| Formula | Space group | Case | Theory | Remark | Result | experiment |
|---|---|---|---|---|---|---|
| Y3RuO6 | R-3 | - | Boltzmann equation in r2SCAN | - | off-diagonal fraction κOD/κL at 300 K (BTE, r2SCAN) 6.00 %; r2SCAN Boltzmann-equation mean phonon linewidth relative to frequency at 300 K 1.70 % | - |
| UTe7O24 | R-3 | temperature: 300 | hybrid DFT (HSE06) | - | lattice thermal conductivity along the most conductive direction at 300 K from the Boltzmann transport equation with HSE06 35.79 W m⁻¹ K⁻¹; mean phonon thermal conductivity κph at 300 K for isotopically pure material (Boltzmann transport, HSE06) 28.61 W m⁻¹ K⁻¹; relative contribution of four-phonon processes to the scattering of heat-carrying modes at 300 K, from the Boltzmann transport equation with HSE06 2.0 %; Λ at κ_cum/κL = 0.5 (HSE06 phonon BTE, 300 K) 67.7 nm; a-axis lattice thermal conductivity at 300 K (BTE, HSE06) 24.34 W m⁻¹ K⁻¹; κL along b at 300 K (BTE, HSE06) 24.34 W m⁻¹ K⁻¹ | - |
| Sc5Se4 | R-3m | - | DFT-PBEsol | the magnetic order is undecided | maximum local magnetic moment 0.18 μ_B; saturation magnetization 0.05 T; absolute value of the spin polarization at EF 21 %; min(E_non-FM) − EFM 1 meV per magnetic atom | - |
| langasite Ba3Fe3NbSi2O14 | - | - | Boltzmann equation in the hybrid HSE06 | without scattering by spins | lattice thermal conductivity anisotropy ratio κ_max/κ_min at 300 K (BTE, HSE06) 1.60; smallest eigenvalue of κ_lat (HSE06, phonon BTE, T = 300 K) 1.81 W m⁻¹ K⁻¹; κl,avg (HSE06, T = 300 K) 2.2 W m⁻¹ K⁻¹ | - |
| Na7Sr8Mg9 | P-3m1 | - | DFT (r2SCAN) | - | G 5 GPa; modulus of elasticity 15 GPa | - |
| LiTaW3N6 | P6322 | - | DFT (r2SCAN) | - | magnetic moment per atom 0.0 μB per atom | - |
| LiFeO2 (lithium iron(III) oxide) | I-42d | temperature: 300 | Boltzmann equation in PET-OMat, on a structure that the potential relaxed and DFT didn't | - | fractional contribution of the wave-like channel to κph at T = 300 K from the BTE using a machine-learning potential (MLP) 1.24 %; 4ph share of the total scattering rate of heat-carrying phonons at 300 K (phonon BTE with an ML potential) 5.3 %; Λ at κ_cum/κL = 0.5 (MLP-based phonon BTE, 300 K) 41.6 nm; lattice contribution to the a-axis thermal conductivity at 300 K (MLFF + BTE) 14.35 W m⁻¹ K⁻¹; lattice thermal conductivity κb at 300 K from BTE calculations with an ML potential 14.35 W m⁻¹ K⁻¹; c-axis lattice thermal conductivity at 300 K from the Boltzmann transport equation with a machine-learned potential 18.85 W m⁻¹ K⁻¹ | - |
| Zr8C3N4 | C2/m | - | r2SCAN, for the best-conducting or the mean polarisation | above a zero of ε1 at 2.57 eV that is too damped to count | energy ħω_pl of the lowest plasma resonance (highest-conductivity or mean polarisation) 17.30 eV | - |
| AgFeV2O7 | P-1 | - | Boltzmann equation in r2SCAN+U | without scattering by spins | κ_lat anisotropy ratio (max/min) at 300 K from BTE calculations using r2SCAN with a Hubbard U correction 1.08; κ_lat along the lowest-conductivity axis (T = 300 K, BTE, r²SCAN+U) 1.63 W m⁻¹ K⁻¹; κl,avg at T = 300 K from r²SCAN+U 1.70 W m⁻¹ K⁻¹ | - |
| NaScTi2O6 | R3 | - | PBE0 | - | total (electronic + ionic) dielectric constant 23 | - |
| Na2NbN2 | R-3m | - | r2SCAN+rVV10 | - | cell volume per atom 15 Å^3/atom | - |
| Mg3NiO4 | Pm-3m | - | r2SCAN+U+rVV10 | - | volumetric mass density 4.41 g/cc; energy relative to competing phases -5 meV per atom | - |
| CaFe2As2 (Ca122) | P-3m1 | - | DFT (r2SCAN) | - | volumetric mass density 5.12 g/cc; energy relative to competing phases 12 meV per atom; energy of cohesion 4.01 eV per atom; total DOS at the Fermi energy 0.22 per eV per atom | - |
| YC7 | C2/m | - | a learned potential, on a structure that the potential relaxed and DFT didn't | - | volume after relaxation with a machine-learning interatomic potential instead of DFT 10.12 Å^3/atom; MLIP formation energy (MLIP-relaxed structure, no DFT relaxation) -0.097 eV per atom; MLIP energy above competing phases (MLIP-relaxed structure, no DFT relaxation) 57 meV per atom | - |
| Hf7SiO16 | F-43m | - | DFT (r2SCAN) | - | bulk modulus 241 GPa | - |
| Zr2CI2 | P-3m1 | - | DFT (r2SCAN) | - | ratio of the second-largest to the largest principal plasma energy 1; fraction of incident solar radiation absorbed by a flat surface 62 %; visible light transmittance of a film 200 nm thick 3 %; negative of the ratio of the real to the imaginary part of the permittivity at 555 nm 0.00; reflectance at 555 nm 30 %; difference in %R between polarizations (λ = 555 nm) 6 points | - |
| MgNi2Al | Fm-3m | - | the RPA on formation and cohesion (on r2SCAN's orbitals) | - | formation energy in the random phase approximation -0.39 eV per atom; RPA atomization energy per atom 3.66 eV per atom | - |
| CaMgZn4Al4Ge4 | P-3m1 | - | DFT (r2SCAN) | - | volumetric mass density 4.36 g/cc; energy relative to competing phases 27 meV per atom; energy of cohesion 3.02 eV per atom; total DOS at the Fermi energy 0.14 per eV per atom | - |
| Bi7Ga2O11 | Cc | - | r2SCAN+rVV10 | - | magnetic moment per atom 0.0 μB per atom | - |
| TiP2O7 | Pba2 | - | r2SCAN+rVV10 | - | volumetric mass density 2.78 g/cc; energy relative to competing phases 116 meV per atom; energy of cohesion 5.80 eV per atom | TiP2O7 (cubic, Pa-3): density 3.106 g/cm³ (x-ray data) |
| ScZr3N4 | Pm-3m | spin-orbit: if heavy | phonons alone in r2SCAN, at 300 K | - | intrinsic (phonon-limited) resistivity ρe-ph at T = 300 K (r²SCAN plus SOC correction, if any) 12.72 μΩ·cm; conduction-electron mean free path at 300 K calculated with r2SCAN plus any correction for spin-orbit interaction 6.7 nm | - |
| InAlTe2 | I4/mcm | (100) slab | r2SCAN+rVV10 | - | γ_surf 0.3 J m⁻² | - |
| Zn3GaAsS3 | Pmm2 | - | r2SCAN+rVV10 | - | theoretical Eg^dir 1.81 eV | - |
| RbB2AsO6 | I-42d | - | DFT (r2SCAN) | - | G 53 GPa; modulus of elasticity 130 GPa | - |